Formula  System  Functional  Remark  Result
a free-standing (001) film of 2 cation layers cut from polar orthorhombic (Pca21) ZrO2  polar axis c, with 2 H2O taken up on each face per 27 Å² cell  r2SCAN+rVV10  not checked against measurements; it may have no barrier to the lower form; only metastable  mean metal–OH distance for OH bonded to 2 metal atoms at the positive polar face 2.22 angstrom; Bader charge averaged over OH species bonded to 2 cations at the surface with positive bound charge -0.70 e
the reaction Al(N(CH3)2)(acac)* → Al(acac)* + N(CH3)2* on Al/Cu-terminated η2-CuAl(001) (axes b < c < a)  acac: acetylacetonate  RPBE//rev-vdW-DF2  this method puts whole depositions too far uphill  reaction energy with each species adsorbed separately 0.44 eV
the aqueous reaction SiF3(NHSiF3) + H2O → SiF3(NH2) + SiF3(OH)  undissociated molecules at 1 mol/L in pure water, no explicit solvent  LC-ωPBE-D3(BJ)/SMD//B3LYP-D4  checked against only a few measurements  ΔG at 25 °C -50.1 kJ/mol
AlN  Re_{Al} defect, overall spin moment 4 μB when the defect charge is 0, 5 μB when it is -1, metastable arrangement when it is 0  DD-r2SCAN  -  ε(−1/0) − E_v 4.43 eV; E_c − ε(−1/0) 2.22 eV